DFT results

Q: What does r2SCAN give for YCdPb [P-62m]?
A: The net moment is 0.0 μB/atom.

Task: estimate the r2SCANh result for anatase-type ZrO<sub>2</sub> [I4<sub>1</sub>/amd].
Answer: net moment 0.0 μB/atom

Q: What does r2SCAN+rVV10 give for VTe [P4/nmm]?
A: The net moment is 0.0 μB/atom.

Task: estimate the r2SCAN+rVV10 result for ordered Hf<sub>0.5</sub>Zr<sub>0.5</sub>C [P4/mmm].
Answer: net moment 0.0 μB/atom

Q: What does r2SCAN give for Ti3Nb2Ge3 [P63/mcm]?
A: The net moment is 0.0 μB/atom.

Task: estimate the r2SCAN result for YPS [Pnma].
Answer: net moment 0.0 μB/atom

Q: What does r2SCAN+rVV10 give for Rb<sub>2</sub>SnAs<sub>2</sub>O<sub>6</sub> [P-3m1]?
A: The net moment is 0.0 μB/atom.

Task: estimate the HSEsol result for ordered Mg<sub>0.2</sub>Zn<sub>0.8</sub>Te [I-4].
Answer: net moment 0.0 μB/atom

Task: estimate the r2SCAN result for Cd<sub>6</sub>SbO<sub>8</sub> [Fm-3m].
Answer: net moment 0.0 μB/atom

Task: estimate the r2SCAN result for Na<sub>5</sub>GaGe<sub>2</sub> [P2<sub>1</sub>/m].
Answer: net moment 0.0 μB/atom

Q: What does r2SCAN+U give for CaVO<sub>2</sub> [I4<sub>1</sub>/amd]?
A: The net moment is 0.0 μB/atom.

Q: What does r2SCAN give for ScPd3Sn [Cmcm]?
A: The net moment is 0.0 μB/atom.